DFT results

Compound; Space group; Functional; DOS at E_F with SOC [per eV per atom]; Cohesive energy including spin-orbit coupling [eV atom⁻¹]
CaYRhPt; F-43m; r2SCAN; 0.36; 4.98